Relaxed structures from a DFT study of the reaction Rh(MeCp)(chd)* → Rh(MeCp)* + chd* on Rh(111) precovered with 7.6 O per nm²

They can include metastable forms and reference structures, such as a clean host or a free molecule. Learned potentials proposed many of the starting structures, and made any amorphous part.

A slab (O12Rh100), relaxed in rev-vdW-DF2 with the first 50 atoms held:
112
Lattice="13.4753 0 0 -6.7377 11.67 0 0 0 27.5" pbc="T T F"
Rh 0 1.556 6
Rh 2.695 1.556 6
Rh 5.39 1.556 6
Rh 8.085 1.556 6
Rh 10.78 1.556 6
Rh -1.347 3.89 6
Rh 1.348 3.89 6
Rh 4.043 3.89 6
Rh 6.738 3.89 6
Rh 9.433 3.89 6
Rh -2.695 6.224 6
Rh 0 6.224 6
Rh 2.695 6.224 6
Rh 5.39 6.224 6
Rh 8.085 6.224 6
Rh -4.043 8.558 6
Rh -1.347 8.558 6
Rh 1.348 8.558 6
Rh 4.043 8.558 6
Rh 6.738 8.558 6
Rh -5.39 10.892 6
Rh -2.695 10.892 6
Rh 0 10.892 6
Rh 2.695 10.892 6
Rh 5.39 10.892 6
Rh 1.348 0.778 8.2
Rh 4.043 0.778 8.2
Rh 6.738 0.778 8.2
Rh 9.433 0.778 8.2
Rh 12.128 0.778 8.2
Rh 0 3.112 8.2
Rh 2.695 3.112 8.2
Rh 5.39 3.112 8.2
Rh 8.085 3.112 8.2
Rh 10.78 3.112 8.2
Rh -1.347 5.446 8.2
Rh 1.348 5.446 8.2
Rh 4.043 5.446 8.2
Rh 6.738 5.446 8.2
Rh 9.433 5.446 8.2
Rh -2.695 7.78 8.2
Rh 0 7.78 8.2
Rh 2.695 7.78 8.2
Rh 5.39 7.78 8.2
Rh 8.085 7.78 8.2
Rh -4.043 10.114 8.2
Rh -1.347 10.114 8.2
Rh 1.348 10.114 8.2
Rh 4.043 10.114 8.2
Rh 6.738 10.114 8.2
Rh 4.048 2.334 10.312
Rh 9.438 2.338 10.331
Rh 8.091 4.681 10.338
Rh 5.382 9.338 10.337
Rh 0.007 0.01 10.375
Rh 2.691 0.001 10.374
Rh 5.387 0.003 10.389
Rh 8.075 0.012 10.368
Rh 1.356 2.342 10.371
Rh 6.739 2.341 10.411
Rh 12.117 2.331 10.353
Rh -2.694 4.673 10.379
Rh -0.007 4.679 10.36
Rh 2.701 4.657 10.373
Rh 5.398 4.668 10.407
Rh -1.344 6.988 10.366
Rh 1.356 7.015 10.364
Rh 4.034 6.99 10.38
Rh 6.737 7.018 10.367
Rh 9.422 7.006 10.391
Rh -2.689 9.328 10.36
Rh -0.012 9.338 10.361
Rh 2.69 9.341 10.391
Rh 8.083 9.331 10.391
Rh 4.044 11.653 10.369
Rh 10.814 1.526 12.547
Rh 5.395 1.508 12.591
Rh 0.006 1.583 12.552
Rh 2.715 1.575 12.585
Rh 4.059 3.833 12.581
Rh -1.416 3.882 12.606
Rh 9.49 3.911 12.603
Rh -2.719 6.131 12.598
Rh 2.717 6.179 12.571
Rh 8.063 6.265 12.597
Rh 4 8.537 12.575
Rh -2.648 10.874 12.573
Rh -0.052 10.925 12.612
Rh 5.406 10.931 12.561
Rh 8.092 1.568 12.691
Rh 1.34 3.867 12.655
Rh 6.769 3.9 12.661
Rh 0.012 6.187 12.684
Rh 5.321 6.197 12.666
Rh -4.099 8.534 12.677
Rh -1.377 8.533 12.675
Rh 1.382 8.575 12.655
Rh 6.718 8.593 12.71
Rh 2.764 10.866 12.655
Rh -5.373 10.982 12.655
O 9.557 0.795 13.849
O -2.761 7.631 13.847
O 0.013 7.782 13.849
O -3.966 10.191 13.845
O 1.284 10.184 13.834
O 4.077 2.301 13.852
O -0.112 3.062 13.851
O 8.183 3.168 13.862
O 1.462 5.436 13.869
O 6.762 5.497 13.851
O 5.262 7.806 13.866
O 6.675 10.234 13.866
